Crystal, Space group, System, Method, Remark, Result
unimolecular decomposition of CClI₂(g) to CI₂(g) and Cl(g), -, -, CCSD(T)//ωB97X-D3(BJ), not checked against measurements, bond dissociation energy at 0 K 2.98 eV
α-quartz SiO₂, No. 154, "C substituting for O complexed with interstitial H (C_O–Hᵢ), spin-polarized, total moment 1 μB at charge state 0 and 0 μB at charge state -1", HISS, such values missed their lab check, vertical emission energy if radiative (electron capture at charge 0) 1.78 eV; vertical photoionization energy (electron release from charge -1) 4.19 eV; vertical emission energy if radiative (hole capture at charge -1) 4.78 eV; vertical photoionization energy (hole release from charge 0) 7.19 eV
otherwise H-terminated Si₀.₅Ge₀.₅(001)-(2×1), -, "band of the Si-Si stretch of SiH3 bonded to Si (mixed with the motion of the slab's own bonds; 2 modes per cell) at the reacting site after the step Si2H6(g) → SiH3* + SiH3* (at the two atoms of one dimer (bare Si and bare Si)), in-plane cell area of 2.5 nm²", PBEsol, "not checked against measurements; the product may have lower forms; rough, from few k-points", "infrared intensity (per cell, summed over both in-plane directions) 3.9 km/mol"
alpha-MoSi₂, -, Mg substituting for Mo (Mg_Mo), RPBE, not checked against measurements, relaxation volume 6.4 Å³; slope of the formation energy with tensile biaxial strain in the (001) plane -140 meV/%; slope of the formation energy with tensile strain under uniaxial stress along [100] -53 meV/%
electron-induced loss of a singly charged oxygen cation from gas-phase IrO₂F leaving neutral IrOF and 2 free electrons, -, -, ωB97M-V//ωB97X-D3(BJ), not checked against measurements, thermochemical threshold energy at 0 K 17.83 eV
ZrI₄ on the bare copper (111) surface, -, "coverage 1.14 × 10¹⁴ cm⁻², molecular state", vdW-DF2, -, shortest bond from adsorbate Zr to surface Cu 2.57 Å
TiN(001)–amorphous Al₂O₃–TiN(001) junction with O added at an areal density of 5.2 nm⁻², -, Al atom (bonded to 4 O at 1.76 to 1.87 Å; bonded to the added O; 3.2 Å into the amorphous Al2O3 from the electrode's outer plane) at interstitial O (2.1 Å into the amorphous Al2O3 from the electrode's outer plane) in a stack, r2SCAN ΔSCF, "atoms' shifts narrowly missed their lab check; one small model of the interface; the stack has a lower, rebuilt form; includes a wider rearrangement of the stack; atoms move off their sites; the oxide's binding energies are probably too high", "core-level Al 2p binding energy (from the Fermi level, calibrated to one measured line) 74.65 eV"
NbVP, No. 62, "r2SCAN cell and atomic positions, with c > a > b", r2SCAN, -, "product ρλ of resistivity and mean free path (constant mean free path, along a) 9.43 ×10⁻¹⁶ Ω m²; product ρλ of resistivity and mean free path (constant mean free path, along b) 12.4 ×10⁻¹⁶ Ω m²; product ρλ of resistivity and mean free path (constant mean free path, along c) 14.0 ×10⁻¹⁶ Ω m²; product ρλ of resistivity and mean free path (constant mean free path, from the conductivity's mean over directions) 11.6 ×10⁻¹⁶ Ω m²"
"gas-phase electron–CrOCl₃ collision process yielding the CrOCl₂⁺ fragment ion, a neutral Cl atom and 2 free electrons", -, -, r2SCAN-D4//ωB97X-D3(BJ), not checked against measurements, thermochemical threshold energy at 0 K 12.77 eV
electron-impact fragmentation of TiCl₄(NH₃) gas into the anion TiCl₄⁻ and the cation NH₃⁺, -, -, PBE0-D3(BJ)//ωB97X-D3(BJ), not checked against measurements, thermochemical threshold energy at 0 K 7.85 eV
Si₂H₆ on the bare tantalum (110) surface, -, "coverage 0.81 per nm², reacted: split into Si2H2 (on Ta) and 4 × H (on Ta), 4 Si-H bonds opened", r2SCAN+rVV10, -, nonlocal dispersion term of the adsorption energy -0.49 eV
Co(CO) adsorbed on Co/Si-terminated CoSi(100) precovered with 8.5 SiCl per nm², -, 1.17 nm² cell, optB88-vdW//rev-vdW-DF2, "the same calculation in rev-vdW-DF2 missed its lab check on clean surfaces; the layer rearranges into a higher form than its reference, and a lower one may exist; the search may have missed a lower arrangement of the layer", "formation energy (against Co(s), CH4(g), H2O(g) and H2(g)) 0.75 eV; change in adsorption energy from the clean surface (positive if weaker) -0.86 eV"
ScF3(100) at its fivefold site, -, "reaction Sc* + 3 F* + 2 Hacac(g) → Sc vacancy + ScF(acac)2(g) + 2 HF(g) at a top Sc atom (originally bonded to 5 F), 1.62 nm² cell", r2SCAN+rVV10, this method missed its lab check on which materials etch; the vacancy's form may be peculiar to r2SCAN+rVV10, overall reaction energy per atom removed 4.21 eV
bare W(110), -, "reaction [C8H18O3P]* + Mo(CO)6 → [C8H18O3P]Mo(CO)5* + CO at a full inhibitor layer of octylphosphonic acid (bound by OctPO3H2 → PC8H18O3* + ½ H2; 5.4 per nm²), less one molecule per cell,, 1.48 nm² cell, gas at 10 Pa", transition-state theory on rev-vdW-DF2//r2SCAN+rVV10, "not checked against measurements; from a constrained structure, not a true saddle; the final products' energy is unknown; the reference layer relaxed to a lower form; with estimated vibrations", "log10 of the net rate per site in s⁻¹, ignoring competing reactions (150 °C) -60.6; log10 of the net rate per site in s⁻¹, ignoring competing reactions (250 °C) -49.5; log10 of the net rate per site in s⁻¹, ignoring competing reactions (350 °C) -42.0"
the aqueous equilibrium [MoO2(OH)2(H2O)] ⇌ [MoO3(OH)]⁻ + H2O + H⁺, -, -, PBE0-D3(BJ)/SMD//B3LYP-D4 with no outer waters and a literature proton hydration energy, the same calculation in ωB97M-V/SMD missed its lab check; the method's mean absolute error on like measurements is 4.1 log units, pKa at 25 °C -1.0
"Gd- and Ta-codoped o-ZrO₂ (Pca2₁), Gd at 12.5% and Ta at 12.5% of the cation sublattice", -, "no applied stress, random alloy modelled by one Zr₂₄Gd₄Ta₄O₆₄ SQS, single-domain, axis convention: 1 the longest axis, 3 parallel to P on the fluorite-referenced branch", r2SCAN+rVV10, not checked against measurements, piezoelectric constant e33 -2.14 C/m²; piezoelectric constant e31 -2.20 C/m²; piezoelectric constant e32 -2.06 C/m²; piezoelectric constant e15 -0.31 C/m²; piezoelectric constant e24 0.79 C/m²
F⁻ production by DEA to gas-phase BiF₃ with BiF₂ as the neutral fragment, -, -, B2GP-PLYP-D3(BJ)//ωB97X-D3(BJ), not checked against measurements, thermochemical threshold energy at 0 K 1.03 eV
gas-phase ion-pair formation e⁻ + Ru(CO)4(PMe3) → Ru(CO)4⁻ + PMe3⁺ + e⁻, -, -, ωB97M-V//ωB97X-D3(BJ), not checked against measurements, thermochemical threshold energy at 0 K 7.97 eV
RuCp2 adsorbed on Ru(0001) precovered with 7.5 NH per nm², -, in-plane cell area 1.59 nm², RPBE//rev-vdW-DF2, the same calculation in rev-vdW-DF2 missed its lab check on clean surfaces; it binds differently on the clean surface, change in adsorption energy from the clean surface (positive if weaker) -0.22 eV
cubic Dy₂O₃, -, interstitial Cu (Cuᵢ), r2SCAN with HSE06 band edges, a lower state may be missing; less sure for a partly filled d or f shell; the carriers may be the host's own; the host's gap may be too narrow, transition level above valence band (+3/+2) 0.68 eV; transition level below conduction band (+3/+2) 4.77 eV; transition level above valence band (+2/+1) 1.35 eV; transition level below conduction band (+2/+1) 4.10 eV
3-layer stack of H-MoTe2 in AbA BcB CaC stacking, -, "planes listed from the bottom, A/B/C for anions, vertical displacement field given as D/ε0, positive values point upward, coordinates frozen, lower vacuum potential subtracted from upper, not counting the external field's own drop", LDA, not checked against measurements, electrostatic potential step at 2 V/nm 3658.8 mV
SiCl₄ on the fluorinated α-Al₂O₃ (11̄02) face with 8.2 on-top F and 8.2 bridging F per square nanometre, -, "coverage 0.82 × 10¹⁴ cm⁻², molecular state", r2SCAN+rVV10, "the surface is metastable, as it has a lower form; at best metastable, as a reacted form is lower in r2SCAN+rVV10", net Bader charge on the adsorbate 0.08 e; vacuum level shift on adsorption -1.06 eV
the gas-phase ion-pair formation e⁻ + RuF2 → RuF⁺ + F⁻ + e⁻, -, -, PBE0-D3(BJ)//ωB97X-D3(BJ), not checked against measurements, thermochemical threshold energy at 0 K 10.14 eV
alpha-AlF₃ (011̄2) slab with one surplus AlF₃ formula unit on the surface, -, "reaction AlCl* + 2 F* → AlF2Cl(g) at the added Al atom (originally bonded to 5 F), surface area of 1.92 nm² per cell", ωB97M-V//r2SCAN+rVV10, not checked against measurements, desorption energy of the etch product 3.24 eV